DFT results

At the PBEsol level, Cl at the Σ13 (320)[001] symmetric tilt grain boundary in fcc Cu (1.45 solute atoms per nm²) (remark: the same calculation in r2SCAN missed its lab check) shows a segregation energy at the most stable site, relative to the most stable site in bulk Cu (negative = bound) of -0.88 eV.